Formula; Space group; Functional; Computed E_gap [eV]
Cd2AsI; I-42d; HSE06 hybrid DFT; 1.49